{"formula": "SrNiSiN", "sg": "P4/nmm", "case": "O substituting for N, 1 in 8", "xc": "r2SCAN meta-GGA", "density of states within about 0.4 eV of the Fermi level [states/eV per atom]": 0.350}